DFT results

According to LDA, monoclinic ordered AlI0.5Br0.5 (#12) (remark: doubtful: it includes the strain energy of another functional's geometry) has an E_form of -0.56 eV per atom.
According to evGW0@r2SCAN, monoclinic Ba3Sr3S2Se4 (#5) has a computed Eg of 3.53 eV.
According to SCAN, cubic Ca3PBr3 (#221) (in the unit cell of Ca3AsBr3) has a computed Eg^dir of 2.089 eV.
At the PBEsol level, cubic ScRhPdCd (#216) (in the unit cell of ScRhNiCd) shows an electronic DOS in a window of about ±0.2 eV centered on the Fermi energy of 0.529 states/eV per atom and an average vF of 3.785 10⁵ m/s.